DFT results

BST 50/50 [Fm-3m]
functional: CHGNet 0.3.0 (machine-learned potential)
volume: 13 Å³ per atom